When Er2NiBi2 [R3m] is calculated with r2SCAN, the E_f is -0.85 eV atom⁻¹.
When LiCuFe2Te2Se2 [P222_1, No. 17] is calculated with PBEsol, the E_f is -0.19 eV atom⁻¹.
When RbLaSe2 [R-3m, No. 166] is calculated with HSEsol, the net magnetization is 0.00 μB per atom.
When EuSnF7 [P21] is calculated with r2SCAN, the net magnetization is 0.67 μB per atom.
We ran r2SCAN on fluorosilane [Cmc2_1, No. 36] and found that its net magnetization is 0.00 μB per atom.
As measured, Pb3(PO4)2 (C2/c) has a formation enthalpy of -620.3 kcal/mol (single crystal, 298 K). When lead phosphate [C2/c, No. 15] is calculated with r2SCAN, the E_f is -2.07 eV atom⁻¹.
We ran PBE on zinc disulfate [P-1, No. 2] and found that its calculated VBM–CBM gap is 4.48 eV.
We ran r2SCAN on CaMnPF [P4/nmm, No. 129] and found that its theoretical density is 3.69 g/cm^3 and its cohesive energy of the solid is 4.62 eV atom⁻¹.
We ran r²SCAN0 on LuYCl6 [R3, No. 146] and found that its net magnetization is 0.00 μB per atom.
We ran HSE06 on Au2SiS4 [P2/m] and found that its calculated direct gap Eg^dir is 1.72 eV.
When Na5Al2P [P-6m2, No. 187] is calculated with LAK, the net magnetization is 0.00 μB per atom.
When Y2Te2Se [R-3m] is calculated with HSE06, the calculated direct gap Eg^dir is 2.00 eV.
We ran r²SCAN+rVV10 on TlSbO3 [P6_3mc, No. 186] and found that its theoretical density is 6.85 g/cm^3, its ΔE vs. competing phases is 250 meV atom⁻¹ and its cohesive energy of the solid is 3.92 eV atom⁻¹.
We ran r²SCAN+rVV10 on RbCuHgS2 [I-4m2, No. 119] and found that its net magnetization is 0.00 μB per atom.
We ran r2SCAN on LiLuMo2O8 [I-4, No. 82] and found that its E_f is -2.58 eV atom⁻¹.
We ran r²SCAN+rVV10 on CsTlSe2 [I4/mcm, No. 140] and found that its E_f is -0.83 eV atom⁻¹.